compound	symmetry	method	formation energy [eV/atom]
Al<sub>6</sub>Fe<sub>2</sub>NaSi<sub>3</sub>	P6/mmm	PBE	-0.26